Simulation summary

| Formula | System | Theory | Remark | Ionization potential [eV] |
|---|---|---|---|---|
| NbOBrI | sheet, +0.75% biaxial strain in its plane | PBEsol | - | 5.51 |
| Bi5SbSeTe8 | 2D slab | PBEsol | - | 5.25 |
| BiSbSe3 | 2D slab | PBEsol | - | 5.62 |
| WS2 | sheet, on the lattice of WSe2 | PBE | - | 5.46 |
| BN (boron nitride) | 2D slab | PBE | - | 5.82 |
| Sn3GeSSe7 | 2D slab | r2SCAN | - | 6.19 |
| GeSb2SeTe3 | 2D slab, in-plane strain: -1.2%, biaxial | PBEsol | doubtful | 4.86 |
| HfSnSSe3 | 2D slab, in-plane strain: +3%, biaxial | PBEsol | doubtful | 5.95 |
| SnGeS2Se2 | 2D slab, uniaxial strain εxx = -1%, x ∥ shortest lattice vector | HSE06@PBE | - | 6.23 |
| Al5InTe3Se3 | 2D slab | HSE06@PBE | doubtful | 5.75 |
| Sc2Ge2S5 | 2D slab | HSEsol | - | 6.40 |
| ordered MoS0.5Se1.5 | 2D slab | PBEsol | doubtful | 5.32 |
| Hf3Se5Te | sheet, -0.8% uniaxial strain along a shortest lattice vector | LDA | - | 5.47 |
| TiSSe | sheet, on the lattice of SnSSe | r2SCAN | doubtful | 6.19 |
| PtS2 (platinum(IV) sulfide) | 2D slab, in-plane strain: +4.8%, biaxial | PBE | - | 6.22 |
| SnGeHf2O6 | 2D slab | PBE0@PBE | doubtful | 6.99 |
| TiZr2S6 | 2D slab, uniaxial strain εyy = +1.2%, y in-plane and ⊥ shortest lattice vector | PBEsol | - | 6.17 |
| SnGeBi4Te8 | 2D slab | PBEsol | - | 4.91 |
| BiSbS3 | sheet | PBEsol | doubtful | 6.09 |
| AuHO2 | 2D slab | PW91 | doubtful | 6.62 |
| ordered W0.5Mo0.5S2 | 2D slab, in-plane strain: -1.5%, biaxial | PBEsol | - | 5.79 |
| ordered W0.5Mo0.5Te2 | 2D slab, uniaxial strain εyy = -1.5%, y in-plane and ⊥ shortest lattice vector | HSE06@PBE | - | 4.85 |
| YSbTe2Se | 2D slab | r2SCAN+D3(BJ)-ATM | doubtful | 6.24 |
| CdZnCl4 | sheet, +1% biaxial strain in its plane | HSE06@PBE | - | 8.99 |